Simulation summary

crystal, symmetry, functional, shear modulus of elasticity [GPa], E-modulus [GPa]
Cr2Si2O7, No. 12, r2SCAN+U+rVV10, 90.8, 236
Y2CS, No. 166, r2SCAN+rVV10, 83, 199